Computed values

Formula; Space group; Case; Functional; Result
ordered Na2S0.5Se0.5; #123; -1% biaxial strain in the (001) plane; LDA; calculated Eg 2.2 eV
Mg2GeSiN4; #7; -; rSCAN; electron effective mass m* 0.32 m_e
Ti3Zr4N7; #12; +2% biaxial strain in the (001) plane; PBEsol; "a-axis length 13.94 Å; b 3.179 Å; length of lattice vector c 7.568 Å; mass per unit volume 6.504 g/cm^3; mean nearest-neighbour (NN) spacing 2.187 Å; shortest bond length from Ti to its first coordination sphere 2.132 Å"
HfSe2; #186; on the lattice of HfS2; LDA; average DOS within approximately ±0.2 eV of the Fermi level 0.141 states/eV per atom